Calculations on the 193Ir Mössbauer spectrum of Y2CoIrSi4 (space group Amm2) with r²SCAN yield an Ir Mössbauer isomer shift with respect to iridium metal of 1.06 mm/s.
Calculations on 193Ir Mössbauer spectroscopy of IrSrBa$_2$ (space group Immm) with r2SCAN+rVV10 yield an Ir Mössbauer isomer shift with respect to iridium metal of 3.03 mm/s.
Calculations on 193Ir Mössbauer spectroscopy of InTaIr$_2$ (space group P4/mmm) with r²SCAN yield an Ir Mössbauer isomer shift with respect to iridium metal of 0.22 mm/s.
With r²SCAN, we obtain for 193Ir Mössbauer spectroscopy of IrNiSb (space group P4/nmm) an Ir Mössbauer isomer shift with respect to iridium metal of -2.01 mm/s.
With r²SCAN, we obtain for the 193Ir Mössbauer spectrum of Mg3TiIr2 (space group Fd-3m) an Ir Mössbauer isomer shift with respect to iridium metal of 1.00 mm/s.
Calculations on 193Ir Mössbauer spectroscopy of IrCo$_3$ (space group Pmmn) with r²SCAN yield an Ir Mössbauer isomer shift with respect to iridium metal of 0.74 mm/s.
With r²SCAN, we obtain for 193Ir Mössbauer spectroscopy of Ga$_5$IrRh$_4$ (space group P4/mmm) an Ir Mössbauer isomer shift with respect to iridium metal of -1.26 mm/s.
With r²SCAN, we obtain for 193Ir Mössbauer spectroscopy of Zn$_6$PtIrSr$_2$ (space group Fm-3m) an Ir Mössbauer isomer shift with respect to iridium metal of 0.77 mm/s and an iridium quadrupole splitting Δ of 0.00 mm/s.